Calculated properties

- monoclinic O2Zr, defect pair of germanium at the zirconium position and silicon at the zirconium position, charge +1, spin 1/2, about C1 symmetry, nucleus: O with 3 Zr at 2.03 to 2.21 Å, 2.79 Å from the atom with the most spin: hybrid DFT (HSE06) p-orbital spin population in the atom's PAW sphere 0.021 electrons
- Ir(111), with a quarter layer of O in fcc hollows (2×2), Si atom (in C4H12N2Si; bonded to 2 N, and to O and Ir of the surface) of reacted SiH2(NMe2)2 (split into C4H12N2Si (on Ir and O), H (on O) and H (on Ir)), coverage 0.98 per nm²: r2SCAN ΔSCF on r2SCAN+rVV10 geometries (remark: not checked against measurements; other products may be lower) core-level Si 2p3/2 binding-energy shift (relative to Si bonded to 2 H and 2 N in gaseous SiH2(NMe2)2, after adding the adsorbate-free surface's work function) 0.17 eV, initial-state part of the Si 2p3/2 shift (relative to Si bonded to 2 H and 2 N in gaseous SiH2(NMe2)2, after adding the adsorbate-free surface's work function) 2.71 eV, final-state (screening) part of the Si 2p3/2 shift (relative to Si bonded to 2 H and 2 N in gaseous SiH2(NMe2)2, after adding the adsorbate-free surface's work function) -2.54 eV
- RhO(acac)* → RhO* + acac* on Rh(100), acac: acetylacetonate: RPBE//rev-vdW-DF2 activation energy from the adsorbed reactant 0.82 eV
- amorphous In-Ga-Zn oxide (In:Ga:Zn = 2:1:1), In atom (bonded to 5 O; to 6 O without the defect; 3.56 Å from the defect) at an O vacancy holding two H (charge 0; as two H on metals; the missing O was bonded to 3 In; nearest metals In at 1.9 Å, In at 2.1 Å, In at 2.3 Å, In at 3.1 Å and Ga at 3.4 Å): LAK on r2SCAN geometries (remark: such values missed their lab check, which had only other elements; a learned potential made the glass; the sign means little, as η is near 1) indium-115 quadrupolar coupling C_Q 143 MHz
- reaction Si2H6* + F* → SiH3SiH2* + HF* on Ru/Si-terminated CsCl-type RuSi(110) precovered with 12.3 F per nm², surface cell area 0.97 nm²: rev-vdW-DF2 (remark: this method missed its lab check on clean surfaces' barriers; the surface itself rearranges; the layer rearranges into a lower form than its reference; an adsorbed state may be short-lived; it may split as it lands; the layer has a lower arrangement that the search missed; may include a further rebuilding of the surface; only an estimate, as no saddle converged) activation barrier from reactants adsorbed at infinite separation 1.16 eV
- hydroxylated monoclinic HfO2(001), with 7.6 bridging OH per nm², reaction O-H* + (O)2GaMe* → (O)3Ga* + CH4 (later ligand exchange; following O-H* + GaMe3 → O-GaMe2* + CH4 and then O-H* + O-GaMe2* → (O)2GaMe* + CH4; the grafted Ga is bonded to three O of the surface), 1.06 nm² supercell: transition-state theory on HSE06-D3(BJ)//r2SCAN+rVV10 (remark: r2SCAN+rVV10 missed its lab check on barriers; a higher saddle may lie on the way; may be largely strain) base-10 logarithm of the rate constant in s⁻¹ for crossing the activation barrier at 100 °C -18.5, base-10 logarithm of the rate constant in s⁻¹ for crossing the activation barrier at 200 °C -11.9, base-10 logarithm of the rate constant in s⁻¹ for crossing the activation barrier at 300 °C -7.6, base-10 logarithm of the rate constant in s⁻¹ for crossing the activation barrier at 400 °C -4.5
- amorphous In-Ga-Zn oxide (In:Ga:Zn = 3:1:1), O atom (bonded to 3 In and 1 Zn; 2.97 Å from the defect) at an O vacancy holding two H (charge +2; as one H on metal and a hydroxyl; the missing O was bonded to 2 In and 1 Ga; nearest metals Ga at 1.7 Å, In at 2.3 Å, In at 2.9 Å, In at 3.3 Å and Zn at 3.4 Å): DFT (r2SCAN) (remark: not checked against measurements; a learned potential made the glass; includes a lasting rearrangement of the glass; without the cell's charged background, about 0.2 eV higher per unit of positive charge; with the core hole its sign may differ) O 1s binding energy shift in the initial-state approximation, relative to the O mean in the pristine film 0.26 eV, initial-state ΔBE(O 1s) vs. the same atom without the defect 0.31 eV
- Hf(NH2)F2* dissociation into HfF2* and NH2* on the Hf/N-terminated HfN(100) surface: rev-vdW-DF2 Hf–N distance in the transition state, breaking bond 3.19 Å, modulus of the imaginary harmonic frequency of the transition structure on a rigid slab 175 cm⁻¹, net QTAIM charge on the adsorbate in the transition state -0.88 e, zero-point energy contribution to the forward activation barrier -0.02 eV
- H-passivated Ge(100)-(2×1), each dimer atom bonded to one H, reaction Ge-H* + MgCp2 → Ge-C5H5* + MgH(C5H5) (ligand's swap with surface hydrogen), 1.28 nm² surface cell: r2SCAN+rVV10 ΔE_ZPE of adsorption, prior to reaction 0.00 eV, zero-point energy correction to the reaction energy from the separated reactants to the separated products -0.06 eV
- atomic hydrogen adsorbed on molybdenum (321) with bromine preadsorbed at 6.3 atoms/nm², surface cell area 1.11 nm²: rev-vdW-DF2 net charge of the adsorbed species by Bader analysis -0.42 e, Δφ on adsorption -0.01 eV, largest harmonic frequency of the adsorbed species 1136 cm⁻¹
- amorphous multicomponent oxide with In, Ga and Zn cations in a mole ratio of 1:3:6, O atom (bonded to 1 Ga and 2 Zn; to 1 Ga and 3 Zn without the defect; 1.77 Å from the defect) at interstitial H (charge +1; as a hydroxyl; nearest metals Zn at 2.3 Å, Zn at 2.4 Å, Zn at 2.5 Å, Zn at 2.6 Å and In at 2.8 Å): DFT (r2SCAN) (remark: such values missed their lab check; a learned potential made the glass; includes a lasting rearrangement of the glass) ¹⁷O NMR quadrupolar coupling parameter C_Q 4.96 MHz, asymmetry parameter of the nuclear quadrupole interaction 0.61
- clean (0001) surface of ruthenium, surface Ru atom (bonded to 9 Ru, and to C of the adsorbate; level with the adsorbate-free surface's top heavy atom; one of 2 alike) beside intact adsorbed Mo(C6H6)2, coverage = 0.99/nm2: RPBE ΔSCF on r2SCAN+rVV10 geometries (remark: its lab check passed, but had no case like this; partly dissociated, with a bond stretched by over 18%; at best metastable, as a reacted form is lower) Ru 3d5/2 BE (vs. EF, one-point calibration to experiment) 279.69 eV, ΔBE(Ru 3d5/2) vs. the substrate peak -0.31 eV
- the reaction SiH3N(CH3)2* → SiH2N(CH3)2* + H* on Si-terminated TaSi2(10-12) precovered with 7.9 CH3 per nm², 1.53 nm² cell: harmonic transition-state theory on RPBE//rev-vdW-DF2 (remark: the surface itself rearranges; an adsorbed state may be short-lived; it may split as it lands; the layer has a lower arrangement that the search missed; may be too fast, as any rise to the separated fragments isn't counted; the reactant is unbound in this method, so this means little) log₁₀ of the forward rate constant kf (s⁻¹) at 200 °C -13.3, log₁₀ of the forward rate constant kf (s⁻¹) at 300 °C -9.3, log₁₀ of the forward rate constant kf (s⁻¹) at 400 °C -6.6
- Al2SbAs (P-4m2), interstitial Cr, an ordered alloy: DD-RSH-CAM Cr–Al nearest-neighbour bond length for charge +2 2.79 Å, Cr–Al nearest-neighbour bond length for charge +1 2.74 Å
- tetragonal PTa (I41md, no. 109), suspended 1.57 nm diameter [110]-oriented nanowire, Ta29P29 per period, 58 atoms in total: DFT (r2SCAN) (remark: partly reconstructed from the ideal cut; magnetic here, unlike the bulk, perhaps spuriously; another spin state competes) density of states at the Fermi level 0.352 states/(eV atom)
- decomposition of Al(CH3)3* to Al(CH3)2* + CH3* on acac-covered Al/Ni-terminated NiAl(110) at 2.4 acac/nm², 1.64 nm² cell, acac: acetylacetonate: optB88-vdW//rev-vdW-DF2 (remark: this method puts whole depositions too far uphill) energy of reaction with all species adsorbed separately -0.58 eV